Simulation summary

We ran transition-state theory on r2SCAN+rVV10 (no better than guessing on published processes) on the initial uptake of MoCl5 after the inhibitor hexafluoroacetylacetone (enol) (100 Pa; a layer with a one-molecule gap in each cell wherever it stays) on clean molybdenum (110) versus OH-terminated amorphous SiO₂ (4.1 OH/nm²) (precursor pressure of 10 Pa) (remark: this method missed its lab check on sticking probabilities; first steps on ideal surfaces, not a film's selectivity; one patch of a glass that a learned potential made; the slab has a lower form; this approach missed its lab check on selectivity; uptake on Mo(110) may be too high; uptake on SiO2 may be too low) and found that its log10 of the uptake rate on Mo(110) over that on SiO2 (250 °C) is 1.0, its log10 of the uptake rate on Mo(110) over that on SiO2 (400 °C) is 1.8 and its log10 of the uptake rate on Mo(110) over that on SiO2 (550 °C) is 2.2.